With HSE06, we obtain for a neutral In vacancy (next to 3 P and 1 Sb) in In2Ga4P3Sb3 in P3m1 (48-atom cell) (remark: doubtful: the moment doesn't fit the electron count, so bands are partly filled on this k-mesh) a computed gap between filled and empty levels of 0.000 eV, a net spin moment of the cell of 1.5 μB and a largest spin moment on one atom of 0.222 μB. With HSE06+D3(BJ), we obtain for AgAuAs2O4 in Pm a computed band gap of 1.1 eV. Calculations on a 2D sheet of Hf₃S₄SeTe in #8 (1-layer) with HSE12s yield an electron affinity of 4.8 eV. Calculations on a sheet of TeAsCl in P3m1 (2 layers) with HSE06+D3(BJ) yield a computed band gap of 0.7 eV. Calculations on NbRu5NiAl5 in I-4m2 with r²SCAN+SOC yield a density of states within about 0.4 eV of the Fermi level of 0.425 states/eV per atom. With PBEsol, we obtain for La₃IrPt₂ in #12 a volume of 25 Å³ per atom. With PBEsol, we obtain for ZrRu₆P₄ in #187 a density of states within about 0.4 eV of the Fermi level of 0.381 states/eV per atom. Calculations on ZrHf₂Se₆ in #162 with r²SCAN+D3(BJ) yield a mean electron effective mass of 0.50 electron masses. Calculations on the (100) surface of Ir3Pt in I4/mmm (3.8 Å film) with HSE06 (remark: doubtful: it includes the strain energy of another functional's geometry) yield a surface energy of 2.9 J/m². With HSE06, we obtain for In incorporated on the Ga sublattice in MgGa₂SiN₄ in #121 (1/10 substitution) a substitution energy of 1.5 eV. With r²SCAN+rVV10, we obtain for the (110) surface of Pt5Pd3 in P4/mmm (7.8 Å film) (remark: doubtful: it includes the strain energy of another functional's geometry) a surface energy of 2.3 J/m². Calculations on MgScPt in #62 with LDA yield a density of states within about 0.4 eV of the Fermi level of 0.667 states/eV per atom. Calculations on BaAu3Ge in P4/nmm with r2SCAN yield a volume of 23 Å³ per atom. Calculations on the (001) surface of CoGeTe in #61 (film thickness 11.0 Å) with HISS+SOC yield a computed smallest direct gap of 1.229 eV. In experiments on bulk CoGeTe (orthorhombic, Pbca), the band gap is 0.6 eV (approximate). Calculations on Ti3PtSe6 in R-3 with HSE06 (remark: doubtful: the average over energy may be far from the value at the Fermi level itself, and can even change the other way) yield a density of states within about 0.4 eV of the Fermi level of 0.338 states/eV per atom. With HSE12s, we obtain for the (112̄0) surface of LaScSe₂ in #166 (film thickness 15.9 Å) a work function of 2.6 eV. With r2SCAN, we obtain for a neutral vacant In site (next to 3 As and 1 Sb) in In₂Ga₅As₅Sb₂ in #8 (vs. pure elements, 42 atoms/cell) a formation energy of 3.1 eV. With PET-MAD-S 1.6 (machine-learned potential), we obtain for Zn incorporated on the Ge sublattice in Y₅Ge₃C in #193 (1/12 substitution) a substitution energy of 1.5 eV. With HSE06, we obtain for C substituting for N (next to 6 V) in NbVN2 in P-6m2 (1 in 24) a density of states within about 0.4 eV of the Fermi level of 0.229 states/eV per atom. Calculations on a neutral Ga vacancy in CsGaSe2 in C2/c (32-atom cell) with PBEsol yield a net spin moment of the cell of 1 μB and a largest spin moment on one atom of 0.264 μB. Calculations on Ti₂N₂O in #36 with r2SCAN yield a mean electron effective mass of 0.92 electron masses. Calculations on SrPt₄P₆ in #15 with r2SCAN yield a mean distance from P to its 4 nearest neighbours of 2.354 Å. Calculations on the (001) surface of MgIr₂O₆ in #136 (film thickness 18.5 Å) with MACE-MPA-0 (machine-learned potential) yield a surface energy of 1.7 J/m². With PET-OMat-S (machine-learned potential), we obtain for the (001) surface of YNiGeSi in #63 (film thickness 6.0 Å) a surface energy of 1.2 J/m².